DFT results

* cubic ZrAu2Al [Fm-3m]: PET-OMAD-S (machine-learned potential) heat of formation -0.58 eV per atom
* trigonal InAl3P2As2 [P3m1]: r²SCAN (remark: without LO-TO splitting) top zone-centre optical mode 439 cm-1
* CaCdAg4S4 [C2/m]: DD-RSH-CAM computed direct gap Eg,dir 1.147 eV
* trigonal In4Al2AsSb5 [P3m1], under biaxial strain of +2% in the (0001) plane, other dimensions fixed: HISS computed VBM–CBM gap 0.48 eV